First-principles data

Compound  Symmetry  Method  Average volume per atom [Å³ per atom]
TaNb2AuC2S  R3m  r2SCAN  14